According to HSE06 hybrid DFT, the (10-10) surface of intermetallic UPdSn [P6<sub>3</sub>/mmc] (thickness t = 8.5 Å) has an electron work function of 4.73 eV.

At the r2SCAN meta-GGA level, the (11-20) surface of TaSi<sub>2</sub>C<sub>3</sub> [P3m1] (thickness t = 7.0 Å) shows an electron work function of 4.24 eV.